Calculated properties

[PBE+D3(BJ)] orthorhombic copper germanium selenide(100) slab, 6.1 Å film: N(E) within ~0.2 eV of EF = 0.394 states/eV per atom